PBEsol predicts that ZrTiFe2Ir2In2 in P-4m2 has a ΔE$_{f}$ of -0.38 eV atom⁻¹.
PET-OMat-S (machine-learned potential) gives V$_{5}$CoSi$_{2}$ in P$\bar{4}$m2 a ΔE$_{f}$ of -0.46 eV atom⁻¹.